Computed values

ωB97M-V/C-PCM//B3LYP-D4 predicts that H2O2/NH3 oxidation of the Si-Si bond in SiH(OSiH3)(SiH3)-SiH3, a cluster model of the native oxide on silicon, in water (3 further explicit waters, etchant at 1 mol/L, its parts already together, multistep oxidation) (remark: this method missed its lab check; the change with temperature is unreliable) has a common logarithm of the transition-state theory (TST) rate per bond per second with 1 molar pre-associated etchant at 80 °C of 3.0. ωB97M-V/C-PCM//B3LYP-D4 predicts that the breaking of the Si-C bond by H2O attack on Si(OH)3-CH3 (a molecular model of low-k organosilicate) in aqueous media (2 further explicit waters, in pure water, direct path with no adduct) (remark: this method missed its lab check; the change with temperature is unreliable) has a log10 of the pseudo-first-order Eyring rate constant per bond in s⁻¹ at 80 °C in pure water of -21.7 and a log10 of the pseudo-first-order Eyring rate constant per bond in s⁻¹ at 160 °C in pure water of -17.2. PBE0-D3(BJ)/SMD//B3LYP-D4 gives the aqueous oxidation of the Si-H bond of SiH(SiH3)2-H (a cluster model of silicon) by H2O2 with HF (3 further explicit waters, etchant at 1 mol/L, its parts already together, one-step oxidation) (remark: this method missed its lab check; the change with temperature is unreliable) a common logarithm of the transition-state theory (TST) rate per bond per second with 1 molar pre-associated etchant at 80 °C of -7.9. LC-ωPBE-D3(BJ)/SMD//B3LYP-D4 gives the Ga–P oxidation reaction between HO2⁻ and the Ga(OH)2(H2O)–PH2 molecular cluster model of GaP in aqueous solution (3 further explicit waters, etchant at 1 mol/L, multistep oxidation) (remark: this method missed its lab check; the change with temperature is unreliable; the metal has fewer neighbors than in many solids, so may react far more easily than its film; the metal may hold too few waters; ωB97M-V's barriers on metals are below measured ones) a log10 of the Eyring rate constant per bond (s⁻¹) at 80 °C and 1 M etchant of -5.9. LC-ωPBE-D3(BJ)/SMD//B3LYP-D4 predicts that the aqueous cleavage of the Si-Cl bond of Si(SiH3)3-Cl (a cluster model of silicon after a halogen's etch) by OH⁻ (2 further explicit waters, etchant at 1 mol/L, direct path with no adduct) (remark: this method missed its lab check; the change with temperature is unreliable; rough, as its top isn't a saddle) has a log10 of the Eyring rate constant per bond (s⁻¹) at 80 °C and 1 M etchant of 6.1. PBE0-D3(BJ)/SMD//B3LYP-D4 predicts that the aqueous cleavage of the Ti-N bond of Ti(OH)3-NHTi(OH)3 (a cluster model of the oxidised surface of a nitride of Ti) by water (helped by NH3) (3 further explicit waters, etchant at 1 mol/L, hydrolysis) (remark: this method missed its lab check; the change with temperature is unreliable; the metal has fewer neighbors than in many solids, so may react far more easily than its film; the metal may hold too few waters; ωB97M-V's barriers on metals are below measured ones; forms with a further bridge, which can be much lower, were left out) has a log10 of the Eyring rate constant per bond (s⁻¹) at 80 °C and 1 M etchant of 9.8. LC-ωPBE-D3(BJ)/SMD//B3LYP-D4 predicts that the aqueous cleavage of the Si-Ge bond of SiH2(GeH3)-GeH3 (a cluster model of SiGe) by F⁻ (1 further explicit water, etchant at 1 mol/L, associative path) (remark: this method missed its lab check; the change with temperature is unreliable; with so few waters the barrier may be far off; ωB97M-V's barriers for Ge and SiGe are far above those from measured etch rates) has a log10 of the Eyring rate constant per bond (s⁻¹) at 80 °C and 1 M etchant of 3.0. ωB97M-V/C-PCM//B3LYP-D4 predicts that the Ge-Ge bond-breaking step in germanium etching by aqueous F⁻ (cluster model Ge(OH)F2-GeH3) (3 further explicit waters, etchant at 1 mol/L, associative path) (remark: this method missed its lab check; the change with temperature is unreliable; B3LYP-D4 and ωB97M-V disagree, so the saddle may be misplaced; ωB97M-V's barriers for Ge and SiGe are far above those from measured etch rates) has a log10 of the Eyring rate constant per bond (s⁻¹) at 80 °C and 1 M etchant of -7.3. PBE0-D3(BJ)/SMD//B3LYP-D4 gives the cleavage of the W–O bond by aqueous OH⁻ in the WO2(OH)-OWO2OH cluster model of WO3 (1 further explicit water, etchant at 1 mol/L, hydrolysis) (remark: this method missed its lab check; the change with temperature is unreliable; the metal has fewer neighbors than in many solids, so may react far more easily than its film; the metal may hold too few waters; with so few waters the barrier may be far off; ωB97M-V's barriers on metals are below measured ones; forms with a further bridge, which can be much lower, were left out) a log10 of the Eyring rate constant per bond (s⁻¹) at 80 °C and 1 M etchant of 10.2. r²SCAN-D4/SMD//B3LYP-D4 predicts that Si–Ge bond cleavage in SiH(GeH3)(OH)-GeH3 (a cluster model of SiGe) by HF together with H3O⁺ in aqueous solution (3 further explicit waters, etchant at 1 mol/L, its parts already together, associative path) (remark: this method missed its lab check; the change with temperature is unreliable; ωB97M-V's barriers for Ge and SiGe are far above those from measured etch rates) has a common logarithm of the transition-state theory (TST) rate per bond per second with 1 molar pre-associated etchant at 80 °C of -2.5. ωB97M-V/C-PCM//B3LYP-D4 gives the cleavage of the Si–O bond in the Ti silicate model cluster Si(OH)3-OTi(OH)3 by aqueous HF in the presence of H3O⁺ (3 further explicit waters, etchant at 1 mol/L, its parts already together, associative path) (remark: this method missed its lab check; the change with temperature is unreliable; the metal has fewer neighbors than in many solids, so may react far more easily than its film; the metal may hold too few waters; forms with a further bridge, which can be much lower, were left out) a common logarithm of the transition-state theory (TST) rate per bond per second with 1 molar pre-associated etchant at 80 °C of 8.9. PBE0-D3(BJ)/SMD//B3LYP-D4 predicts that Si–Br bond cleavage by F⁻ in Si(SiH3)3–Br (a cluster model of halogen-etched silicon) in aqueous solution (1 further explicit water, etchant at 1 mol/L, associative path) (remark: this method missed its lab check; the change with temperature is unreliable; rough, as its top isn't a saddle; with so few waters the barrier may be far off) has a log10 of the Eyring rate constant per bond (s⁻¹) at 80 °C and 1 M etchant of 7.5.